Computed values

CsH$_{2}$AsO$_{4}$ (caesium dihydrogen arsenate) (P2$_{1}$/m) by r2SCAN meta-GGA -> conduction-band effective mass 0.51 m_e
(100) Ta$_{5}$MoC$_{6}$ surface (C2/m), 9.4 Å film by GGA-PBEsol -> electronic density of states near the Fermi level (within about 0.2 eV) 0.314 states/eV per atom